Computed values

When KSmF4 (space group Pnma) is calculated with r²SCAN, the potassium phonon band centre is 149 cm⁻¹, the samarium phonon band centre is 151 cm⁻¹ and the fluorine phonon band centre is 276 cm⁻¹. When monoclinic Na2C2O4N8·3H2O (space group C2) is calculated with r²SCAN, the sodium phonon band centre is 181 cm⁻¹, the carbon phonon band centre is 905 cm⁻¹, the oxygen phonon band centre is 421 cm⁻¹, the nitrogen phonon band centre is 741 cm⁻¹ and the hydrogen phonon band centre is 1696 cm⁻¹. When tetragonal BaAu2F8 (space group I422) is calculated with r²SCAN, the barium phonon band centre is 97 cm⁻¹, the gold phonon band centre is 140 cm⁻¹ and the fluorine phonon band centre is 298 cm⁻¹. We ran r²SCAN on rhombohedral CaZrN2 (space group R-3m) and found that its calcium phonon band centre is 247 cm⁻¹, its zirconium phonon band centre is 199 cm⁻¹ and its nitrogen phonon band centre is 447 cm⁻¹. When triclinic AgTa2F12 (space group P-1) is calculated with r²SCAN+rVV10, the silver phonon band centre is 150 cm⁻¹, the tantalum phonon band centre is 172 cm⁻¹ and the fluorine phonon band centre is 315 cm⁻¹. We ran r²SCAN+U on tetragonal Mg14CoMnO16 (space group P4/mmm) and found that its magnesium phonon band centre is 344 cm⁻¹, its cobalt phonon band centre is 224 cm⁻¹, its manganese phonon band centre is 227 cm⁻¹ and its oxygen phonon band centre is 439 cm⁻¹. We ran r²SCAN+rVV10 on monoclinic Ba3B2Se6 (space group C2/m) and found that its barium phonon band centre is 78 cm⁻¹, its boron phonon band centre is 581 cm⁻¹ and its selenium phonon band centre is 128 cm⁻¹. We ran r²SCAN+rVV10 on NiMnS4 (space group C2/m) and found that its nickel phonon band centre is 239 cm⁻¹, its manganese phonon band centre is 225 cm⁻¹ and its sulfur phonon band centre is 259 cm⁻¹.